At the DFT (r2SCAN) level, a substitutional Zr impurity at the vanadium site (site 1 of 2) in ordered Ta1.5Nb0.5VC3 [#99] (substitution level 1/8) shows a substitutional energy of -1.04 eV.

At the r2SCAN+SOC level, Pb substituting for Sn in Ti3Sn [Pm-3m] (1 in 8) shows a substitutional energy of 0.78 eV.

According to PET-OMat-S (machine-learned potential), a substitutional Te impurity at the Br site in Cs2HfBrI5 [#107] (substitution level 1/4) has a substitutional energy of 2.46 eV.

At the hybrid DFT (HSE06) level, a substitutional N impurity at the O site (5-fold site) in NaLiCO3 [#189] (substitution level 1/18) shows a substitutional energy of 4.51 eV.

According to MACE-MPA-0 (machine-learned potential), Si substituting for Ge (next to 5 Ge, 2 Mo and 3 W) in WMo4Ge10 [Fmmm] (1 in 30) has a substitutional energy of -0.42 eV.

At the DFT (LDA) level, Pb substituting for Sr (10-fold site) in Sr3SiO5 [I4/mcm] (1 in 12) (remark: doubtful: it includes the strain energy of another functional's geometry) shows a substitutional energy of 4.18 eV.

At the DFT-PBEsol level, a substitutional Te impurity at the As site in BiAsSe [#62] (substitution level 1/8) shows a substitutional energy of 0.03 eV.

According to r2SCAN+D3(BJ), a substitutional vanadium impurity at the Ta site (site 2 of 2) in CaTa4O11 [#182] (substitution level 1/8) has a substitutional energy of 2.81 eV.

According to SCAN, a substitutional Be impurity at the Si site in alpha-FeSi2 (substitution level 1/16) (remark: doubtful: it includes the strain energy of another functional's geometry) has a substitutional energy of -0.16 eV.

According to DFT (r2SCAN), a substitutional Li impurity at the Ni site in Ni3Sn [#194] (substitution level 1/18) has a substitutional energy of -0.21 eV.

According to WC, Bi substituting for Si in Si [Ia-3] (1 in 64) (remark: doubtful: it includes the strain energy of another functional's geometry) has a substitutional energy of 1.34 eV.

According to DFT-PBEsol, Cd substituting for Bi in Ba2Au7Bi [P-4m2] (1 in 4) has a substitutional energy of -0.01 eV.

At the SOGGA11 level, a substitutional Tl impurity at the Cd site (site 2 of 4) in ordered CdS0.75Te0.25 [#6] (substitution level 1/16) (remark: doubtful: it includes the strain energy of another functional's geometry) shows a substitutional energy of 1.09 eV.

According to DFT (r2SCAN), a substitutional Zr impurity at the Nb site in TaNbN [#164] (substitution level 1/8) has a substitutional energy of -0.65 eV.

According to r2SCAN+SOC, a substitutional Zn impurity at the W site in WAs2 [#12] (substitution level 1/12) (remark: doubtful: it includes the strain energy of another functional's geometry) has a substitutional energy of 1.03 eV.

At the DFT-PBEsol level, a substitutional La impurity at the Ca site (18-fold site) in Ca3Pt4Zn7 [#2] (substitution level 1/6) shows a substitutional energy of -0.70 eV.

According to r2SCAN+rVV10, a substitutional Mn impurity at the Ru site in RuAgO4 [#15] (substitution level 1/4) has a substitutional energy of -2.03 eV.

At the PET-OMat-S (machine-learned potential) level, a substitutional Pt impurity at the Mo site in γ-MoC (substitution level 1/18) shows a substitutional energy of 3.00 eV.

According to DFT-PBEsol, a substitutional S impurity at the As site in Ba2Ca2As2O [#139] (substitution level 1/10) has a substitutional energy of -1.01 eV.

At the r2SCAN+rVV10 level, a substitutional Zr impurity at the Pt site in PtTe [#166] (substitution level 1/14) shows a substitutional energy of -0.93 eV.

At the optB88-vdW level, a substitutional Lu impurity at the Y site (site 2 of 2) in CaY2ZrO6 [#146] (substitution level 1/8) (remark: doubtful: it includes the strain energy of another functional's geometry) shows a substitutional energy of 0.25 eV.

At the r2SCAN+rVV10 level, a substitutional Ni impurity at the Au site in Y3AuZn2 [#164] (substitution level 1/6) shows a substitutional energy of 1.25 eV.

According to hybrid DFT (HSE06), a substitutional Nb impurity at the Si site (site 2 of 2) in y-Y2Si2O7 (substitution level 1/8) has a substitutional energy of 2.82 eV.

According to DFT-PBEsol, In substituting for Ge in chalcopyrite ZnGeAs2 [I-42d] (1 in 10) (remark: doubtful) has a substitutional energy of 0.16 eV.